When SiCl3/NbSi2(10-12) (Si-terminated) is calculated with r2SCAN+rVV10//rev-vdW-DF2 (remark: the same calculation in rev-vdW-DF2 missed its lab check), the ΔE_form with HCl, SiH4 and H2 gases as the energy reference is -3.30 eV.
We ran r2SCAN meta-GGA on a Zn atom (bonded to 3 O; 2.95 Å from the defect) at an O vacancy holding one H (charge -1; as H on metal; the missing O was bonded to 3 In; nearest metals In at 2.0 Å, In at 2.6 Å, In at 2.9 Å, Zn at 3.1 Å and In at 3.6 Å) in reduced-density amorphous InGaZnO4 (ρ = 4.75 g cm⁻³) (remark: not checked against measurements; a learned potential made the glass; metals trap two of the electrons, and in HSE06 such forms are almost never as stable as charge +1; without the cell's charged background, about 0.2 eV higher per unit of positive charge; with the core hole its sign may differ) and found that its initial-state chemical shift of the Zn 1s binding energy from its mean in the defect-free film is 0.98 eV and its initial-state Zn 1s core-level binding energy shift relative to the same atom in the defect-free structure is 0.41 eV.
We ran RPBE on rescaled r2SCAN geometries on the bound Cl–vacancy pair, with the vacancy on the Al site, in ruthenium aluminide (RuAl) in No. 221 (Cl next to 8 Ru and 6 Al) (remark: not checked against measurements; the lone vacancy reconstructs, with one Ru atom moved from its own site to a site of Al) and found that its binding energy Eb between the vacancy and the Cl interstitial (zero-point vibrations omitted, positive if binding is favourable) is 3.94 eV and its Cl–vacancy binding energy (relative to interstitial Cl, positive for attraction, with r2SCAN ZPE correction) is 3.98 eV.
We ran PBEsol (partly with r2SCAN force constants) + T-matrix and Boltzmann transport on the point defect Zr_Mg in rock-salt magnesium oxide (charge +2, no free-carrier scattering, 1e20 defects/cm³) (remark: the same calculation in r2SCAN missed its lab check on dopants that give free carriers; the defect's scattering is probably a little low) and found that its phonon thermal conductivity at 200 K is 56.3 W m⁻¹ K⁻¹, its phonon thermal conductivity at 400 K is 30.2 W m⁻¹ K⁻¹ and its phonon thermal conductivity at 600 K is 20.3 W m⁻¹ K⁻¹.
When gaseous HfCl(OMe)⁺ (doublet, cation of: chloro(methoxo)hafnium) is calculated with ωB97X-D3(BJ), the distance between the hafnium and chlorine atoms is 2.262 angstrom, the distance between the hafnium and oxygen atoms is 1.822 angstrom and the Cl–Hf–O valence angle is 111 °.
When gaseous Fe(allyl)2 (name: bis(allyl)iron) is calculated with r2SCAN-D4//ωB97X-D3(BJ) (remark: not checked against measurements), the vertical ionization potential is 7.20 eV and the adiabatic ionization energy (rearranged cation) is 6.78 eV.
When the elementary step CH3NH* + * → CH3* + NH* on tetragonal MoSi2(112) with Si termination is calculated with harmonic transition-state theory on optB88-vdW//rev-vdW-DF2 (remark: the same calculation in rev-vdW-DF2 missed its lab check on barriers), the base-10 logarithm of the forward reaction rate constant in s⁻¹ at 200 °C is -9.4, the base-10 logarithm of the forward reaction rate constant in s⁻¹ at 300 °C is -5.4, the base-10 logarithm of the forward reaction rate constant in s⁻¹ at 400 °C is -2.7 and the log10 kb (s⁻¹ per site, unit coverages) at 300 °C is -12.5.
We ran harmonic transition-state theory on rev-vdW-DF2 on the decomposition of surface-bound CCHCHCO to surface-bound CCHCHC and oxygen adatom on Rh(211) (remark: this method missed its lab check on barriers) and found that its base-10 logarithm of the forward reaction rate constant in s⁻¹ at 200 °C is 2.3, its base-10 logarithm of the forward reaction rate constant in s⁻¹ at 300 °C is 4.1, its base-10 logarithm of the forward reaction rate constant in s⁻¹ at 400 °C is 5.4 and its log10 kb (s⁻¹ per site, unit coverages) at 300 °C is 2.3.
We ran HISS on a Ga dangling bond (backed by three As) near the interface of HfO2 on GaAs(110) (1.0 Å into the GaAs from interface 1, the upper (110) face of GaAs against HfO2, total charge 0, reaction: Ga• + H2 → Ga-H + H) (remark: one path at one site in one model; the H2 is bound to the site; the released atom ends up bonded, not free; an end point may not be fully relaxed; not checked against measurements) and found that its Ea,fwd is 0.78 eV.
When the Fe_Ga–V_N complex in wurtzite gallium nitride in No. 186 (charge +3, spin 5/2, about C3v symmetry, nucleus: Ga with 4 N at 1.93 to 1.97 Å, 3.29 Å from the atom with the most spin, mean of 6 alike) is calculated with HSE06 hybrid DFT (remark: the isotropic part lacks core polarization), the ⁶⁹Ga isotropic hyperfine coupling is 9.31 MHz and the ⁶⁹Ga anisotropic hyperfine parameter b (A∥ = a + 2b) is 1.32 MHz.
We ran r2SCAN+rVV10 on a free-standing (110) film of 2 cation layers cut from tetragonal (P42/nmc) ZrO2 (indexed on a 3.6 × 3.6 × 5.2 Å cell, with 2 H2O taken up on each face per 26 Å² cell) (remark: the same calculation in HSE06 missed its lab check; sensitive to the arrangement of H; the k-mesh can miss a band edge) and found that its IE from the bulk valence band edge (two-face mean) is 6.04 eV.
We ran ωB97M-V//PBE0-D3(BJ) on the gas-phase reaction WF6 → WF5 + F and found that its reaction enthalpy at 298 K is 477.9 kJ mol⁻¹.
We ran r2SCAN+rVV10//rev-vdW-DF2 on the reaction H2* + Cl* → HCl* + H* on Al-terminated γ-TiAl(110) (remark: the same calculation in rev-vdW-DF2 missed its lab check; a lower path, on which other bonds change too, may exist; the slab's lower magnetic state isn't used) and found that its activation barrier with respect to the separately adsorbed reactants is 1.53 eV.
When a Ga atom (bonded to 4 O; 3.62 Å from the defect) at an O vacancy (charge 0; the missing O was bonded to 1 In and 3 Zn; nearest metals Zn at 1.5 Å, Zn at 1.6 Å, In at 2.0 Å, Zn at 3.1 Å and Ga at 3.6 Å) in amorphous phase of In-Ga-Zn-O with 2:1:2 cation stoichiometry is calculated with LAK on r2SCAN geometries (remark: such values missed their lab check; a learned potential made the glass), the ⁷¹Ga quadrupolar coupling constant C_Q is -11.6 MHz.
We ran HSE06 hybrid DFT on Ga on Si's site next to interstitial H in alpha-quartz SiO2 in P3221 (charge -1, spin 1/2, about C1 symmetry, nucleus: O with 1 Si at 1.59 Å, 1 H at 1.66 Å and 1 Ga at 1.93 Å, 1.93 Å from the atom with the most spin) (remark: this charge is never the stable one) and found that its oxygen-17 hyperfine interaction tensor eigenvalue closest to zero is -62.0 MHz, its oxygen-17 hyperfine interaction tensor eigenvalue with the middle absolute value is -62.7 MHz, its ¹⁷O A-tensor eigenvalue of largest magnitude is -100 MHz and its A_iso^core(¹⁷O) is 9.06 MHz.
We ran scalar-relativistic Hartree-Fock on an isolated pair of neutral Al and Se atoms (lowest electronic state found, relative to the separate atoms) (remark: not checked against measurements) and found that its potential energy of interaction with the atoms 1.2 Å apart is 35.49 eV, its potential energy of interaction with the atoms 1.3 Å apart is 23.49 eV, its potential energy of interaction with the atoms 1.4 Å apart is 14.83 eV, its potential energy of interaction with the atoms 1.5 Å apart is 8.670 eV, its potential energy of interaction with the atoms 1.6 Å apart is 4.407 eV and its potential energy of interaction with the atoms 1.8 Å apart is -0.258 eV.
When a parallel bilayer of GaS on H-MoTe2 with its upper layer shifted 7/12 of the cell's long diagonal from AbA AbbA stacking (sites lettered from the bottom, anions in capitals, strained to a common lattice, AbA BccB is at 1/3) is calculated with r2SCAN+rVV10 (remark: not checked against measurements), the energy relative to AbA BccB stacking is 15.84 meV per unit cell, the perpendicular distance between facing atomic planes of neighbouring layers is 3.498 angstrom and the electrostatic potential of the top vacuum region relative to the bottom one is 48.6 mV.
We ran RPBE on r2SCAN+rVV10 geometries on one Cr atom on free-standing graphene with a divacancy whose 4 rim atoms each carry one H (remark: the same calculation in r2SCAN+rVV10 missed its lab check; a lower state that displaces an atom of the sheet isn't counted) and found that its binding energy at the most stable site, relative to the free atom (positive = bound) is 0.49 eV and its lowest-energy-site energy with respect to an adatom on the pristine monolayer is -0.54 eV.
When the aqueous cleavage of the Ge-O bond of GeH2(SiH3)-OH (a cluster model of SiGe) by HF2⁻ (3 further explicit waters, etchant at 1 mol/L, associative path) is calculated with DLPNO-CCSD(T)/CBS//B3LYP-D4 plus ωB97M-V/SMD solvation (remark: this method missed its lab check), the Gibbs free energy of the reactant complex relative to the separated reactants at 25 °C is 22.5 kJ mol⁻¹, the relative free energy ΔG of the adduct IM1 at 25 °C (separated reactants taken as zero) is 49.8 kJ mol⁻¹, the ΔG(separated reactants → TS2) at 25 °C with 2 H transfers in TS2 is 65.5 kJ mol⁻¹, the second-intermediate free energy referenced to the free reactants (adduct, 25 °C) is 30.2 kJ mol⁻¹ and the product-complex free energy at 25 °C, referenced to the free reactants is 15.7 kJ mol⁻¹.
We ran rev-vdW-DF2//r2SCAN+rVV10 on trisilylamine adsorbed on Si0.5Ge0.5(100), with OH on each dimer's Si and H on its Ge, on alternate sides of the row (coverage 0.82 per nm², intact) (remark: not checked against measurements; one random arrangement of the alloy) and found that its adsorption energy, defined as E(adsorbate/surface) − E(surface) − E(free adsorbate) is -0.57 eV.
We ran optB88-vdW//rev-vdW-DF2 on the decomposition of surface-bound CCCH2CH(O)O to surface-bound CCCHCH(O)O and hydrogen adatom on W(110) (remark: the same calculation in rev-vdW-DF2 missed its lab check) and found that its activation energy (Ea) relative to the adsorbed reactant state is 1.12 eV.
We ran vdW-DF2 on bromine adatom on a clean copper (111) surface (coverage 1.14 per nm²) and found that its shortest bond from adsorbate Br to surface Cu is 2.64 angstrom.
We ran r2SCAN+rVV10//rev-vdW-DF2 on the conversion of adsorbed CH3C(O)NCH and adsorbed oxygen into adsorbed CH3C(O)NC and adsorbed OH on Ru(0001) (remark: not checked against measurements) and found that its ΔE of reaction with adsorbates at infinite separation is 0.45 eV.
We ran RPBE + defect scattering theory on the point defect Sb_Si in titanium disilicide (TiSi2) in No. 70 (with a the shortest axis and c the longest) (remark: not checked against measurements) and found that its direction-averaged residual resistivity per atomic percent in the dilute limit is 1.38 μΩ cm per at.%.
When a neutral Co atom interacting with a neutral Ni atom in vacuum (lowest electronic state found, positive if the Ni end is positive) is calculated with scalar-relativistic r2SCAN, the electric dipole moment μ(r = 0.25 Å) is -0.31 D, the electric dipole moment μ(r = 0.3 Å) is 0.71 D, the electric dipole moment μ(r = 0.35 Å) is -1.04 D, the electric dipole moment μ(r = 0.4 Å) is -0.24 D, the electric dipole moment μ(r = 0.45 Å) is -0.61 D and the electric dipole moment μ(r = 0.5 Å) is -0.09 D.
We ran scalar-relativistic ωB97M-V on a neutral Ne atom interacting with a neutral Ba atom in vacuum (lowest electronic state found, relative to the separate atoms) (remark: not checked against measurements) and found that its potential energy of interaction with the atoms 0.2 Å apart is 9817.5 eV, its potential energy of interaction with the atoms 0.25 Å apart is 6046.1 eV, its potential energy of interaction with the atoms 0.3 Å apart is 4015.2 eV, its potential energy of interaction with the atoms 0.4 Å apart is 1981.5 eV, its potential energy of interaction with the atoms 0.45 Å apart is 1431.4 eV and its potential energy of interaction with the atoms 0.5 Å apart is 1059.1 eV.
We ran B2GP-PLYP-D3(BJ)//ωB97X-D3(BJ) on the fragmentation of an isolated SiCl2(C2H4) molecule into SiCl2⁻ and C2H4 upon electron attachment (remark: not checked against measurements) and found that its 0 K thermochemical limit for the reaction is -0.23 eV.
When the reaction AlCl* + 2 F* → Al vacancy + AlF2Cl(g) at a top Al atom (originally bonded to 3 O and 3 F) on surface-fluorinated α-Al2O3(0001), 15.3 F nm⁻² (1.37 nm² cell) is calculated with r2SCAN+rVV10 (remark: not checked against measurements), the etch product desorption energy is 3.92 eV.
When the point defect Ta_Hf in polar orthorhombic hafnium oxide in No. 29 (net spin 1 μB at charge -2 and 0 μB at charge -3, in a metastable form at charge -3) is calculated with HISS (remark: one charge is never the lowest (negative U); a lower electronic state was found; such barriers missed their lab check, and real ones can be far lower), the classical barrier for electron capture at charge state -2 (configuration-coordinate diagram) is 0.07 eV and the non-radiative electron-capture barrier by Marcus theory, starting from charge state -2 is 0.04 eV.
We ran binary-encounter-Bethe (BEB) theory on Hartree-Fock orbitals with an ωB97M-V threshold on gaseous IrH2 (name: iridium dihydride) (remark: not checked against measurements; Hartree-Fock's electronic state may differ from DFT's) and found that its peak electron-impact TICS is 7.87 Å² and its incident electron energy at maximum ionization cross section is 67 eV.
We ran HSE06 hybrid DFT on interstitial W in diamond cubic Si in Fd-3m (charge +1, spin 1/2, about C3v symmetry, nucleus: Si with 4 Si at 2.36 to 2.47 Å and 1 W at 2.73 Å, 2.73 Å from the atom with the most spin, mean of 3 alike) (remark: sensitive to the k-mesh) and found that its N↑ − N↓ in the atom's Voronoi cell is 0.072 electrons, its PAW-sphere s spin population of the atom is 0.002 electrons, its atomic p spin population ρp (PAW sphere) is 0.030 electrons and its integrated d spin density inside the atomic PAW sphere is -0.001 electrons.
When dissociation of adsorbed C2H4 into 2 adsorbed CH2 on the Si-terminated Mo5Si3(110) surface is calculated with harmonic transition-state theory on optB88-vdW//rev-vdW-DF2 (remark: the same calculation in rev-vdW-DF2 missed its lab check on barriers), the base-10 logarithm of the forward reaction rate constant in s⁻¹ at 200 °C is -2.1, the base-10 logarithm of the forward reaction rate constant in s⁻¹ at 300 °C is 0.5, the base-10 logarithm of the forward reaction rate constant in s⁻¹ at 400 °C is 2.3, the log10 kb (s⁻¹ per site, unit coverages) at 300 °C is 3.0 and the log10 of the reactive sticking coefficient at 300 °C is -4.3.